First-principles data

Formula; Space group; System; Method; Remark; Result
Ba3V2O8; R-3m; Zr(Ba) (6-fold site), with 16.7% zirconium; DFT-HSE06; doubtful: the cells may differ in a second way, such as a distortion that only some of them made, so their differences needn't come from the stated change; "doped-site bond distance d_avg, averaged over the 6 nearest neighbours 2.135 Å; lattice volume change on a per-atom basis 0.062 %"
AgSn4Sb5; I4/mmm; Si(Sn) (site 2 of 2), 1 out of 20; DFT-r2SCAN; -; doped-site bond distance d_avg, averaged over the 6 nearest neighbours 2.829 Å
4H-SnS2; P63mc; Be(Sn), 1 out of 8; r²SCAN+D3(BJ); -; "doped-site bond distance d_avg, averaged over the 6 nearest neighbours 2.520 Å; lattice volume change on a per-atom basis 0.436 %"
rhombohedral perovskite BiAlO3; -; Pt(Bi), 1 out of 8; DFT-HSE06; doubtful: the result may have an error that comes from the set-up or the analysis; doped-site bond distance d_avg, averaged over the 6 nearest neighbours 2.211 Å
lithium niobite (LiNbO2); -; Ir(Li), with 25% iridium; DFT-r2SCAN; -; "doped-site bond distance d_avg, averaged over the 6 nearest neighbours 2.889 Å; lattice volume change on a per-atom basis 12.60 %"
ScTe; P63/mmc; W(Sc), with 6.25% tungsten; DFT-r2SCAN; doubtful: the result may have an error that comes from the set-up or the analysis; doped-site bond distance d_avg, averaged over the 6 nearest neighbours 2.902 Å
MgO2; Pa-3; Pt substituting for Mg, 12.5% Pt; DFT-r2SCAN; doubtful: the cells may differ in a second way, such as a distortion that only some of them made, so their differences needn't come from the stated change; "doped-site bond distance d_avg, averaged over the 6 nearest neighbours 2.020 Å; lattice volume change on a per-atom basis 3.229 %"
Pb3CdSSe3; P1; Cu(Cd), 1 out of 4; DFT-r2SCAN; doubtful: a label or description may not fit the structure that was computed; doped-site bond distance d_avg, averaged over the 6 nearest neighbours 2.849 Å
1T-TaS2; P-3m1; Cu substituting for Ta, 1 in 9; r²SCAN+rVV10; doubtful: the result may have an error that comes from the set-up or the analysis; doped-site bond distance d_avg, averaged over the 6 nearest neighbours 2.529 Å
TaSe2; P-6m2; Na(Ta) (site 3 of 3), 1 out of 12; r²SCAN+D3(BJ); -; "doped-site bond distance d_avg, averaged over the 6 nearest neighbours 3.012 Å; lattice volume change on a per-atom basis 3.320 %"
NiAs-type TiSe; P63/mmc; Fe(Ti), 1 out of 18; DFT-r2SCAN; -; doped-site bond distance d_avg, averaged over the 6 nearest neighbours 2.596 Å
NbVO5; C2/m; Sn(Nb), 1 out of 6; r²SCAN+D3(BJ); -; "doped-site bond distance d_avg, averaged over the 6 nearest neighbours 2.039 Å; lattice volume change on a per-atom basis 2.143 %"
Fr5AuBr4; Fmmm; S(Br) (site 2 of 2), 1 out of 12; DFT-HSE06; doubtful: the run may have ended in a false, metastable or unconverged electronic or spin state; doped-site bond distance d_avg, averaged over the 6 nearest neighbours 3.730 Å
pseudobrookite-type Al2TiO5; -; B(Al), 1 out of 12; DFT-HSE06; doubtful: the result may have an error that comes from the set-up or the analysis; doped-site bond distance d_avg, averaged over the 6 nearest neighbours 1.875 Å
MgSiO3 post-perovskite; -; Pb(Si), with 25% lead; DFT-HSE06; -; "doped-site bond distance d_avg, averaged over the 6 nearest neighbours 2.214 Å; lattice volume change on a per-atom basis 22.63 %"
Ca10Bi4O3; I4/mmm; Cl(O) (6-fold site), 1 out of 6; DFT-PBEsol; -; "doped-site bond distance d_avg, averaged over the 6 nearest neighbours 2.769 Å; lattice volume change on a per-atom basis 5.421 %"
CdSbO3; R3; Al substituting for Cd (site 1 of 2), 1 in 8; DFT-PBEsol; -; "doped-site bond distance d_avg, averaged over the 6 nearest neighbours 2.018 Å; lattice volume change on a per-atom basis -2.841 %"
BaBiO3; R3; Ge(Bi) (site 2 of 2), 1 out of 8; DFT-r2SCAN; -; "doped-site bond distance d_avg, averaged over the 6 nearest neighbours 1.952 Å; lattice volume change on a per-atom basis -2.784 %"
PbSnSSe; Cm; As(S) (site 1 of 2), 1 out of 9; DFT-r2SCAN; -; doped-site bond distance d_avg, averaged over the 6 nearest neighbours 2.938 Å
Li4NCl; C2/m; Pb(Li) (6-fold site), at a (10-10) biaxial strain of -1.5% (ordered structure's axes), site fraction 1/16; DFT-PBEsol; -; "doped-site bond distance d_avg, averaged over the 6 nearest neighbours 2.706 Å; lattice volume change on a per-atom basis 31.61 %"
YGaF6; Fm-3m; Hf(Y), 1 out of 8; DFT-r2SCAN; doubtful: the cells may be in different spin or electronic states, so their differences needn't come from the stated change; doped-site bond distance d_avg, averaged over the 6 nearest neighbours 2.045 Å
CaTiF5; C2/c; Pb(Ti), with 16.7% lead; DFT-r2SCAN; -; "doped-site bond distance d_avg, averaged over the 6 nearest neighbours 2.443 Å; lattice volume change on a per-atom basis 1.474 %"
Ca3V2O8; C2/m; Ir substituting for Ca (site 1 of 2), 1 in 12; DFT-HSE06; doubtful: the cell's symmetry or starting geometry may have kept it from a lower structure; doped-site bond distance d_avg, averaged over the 6 nearest neighbours 2.293 Å
BaCu2O2; I41/amd; Ti(Ba), with 25% titanium; DFT-r2SCAN; -; "doped-site bond distance d_avg, averaged over the 6 nearest neighbours 2.022 Å; lattice volume change on a per-atom basis -8.689 %"